{"formula": "I-42d CuGaSe2(110) on Pnma LaScO3(100)", "xc": "r²SCAN+rVV10", "work of separation [J/m²]": 1.17, "d_min (film–substrate) [Å]": 1.87, "potential step due to the interface dipole [eV]": 1.41}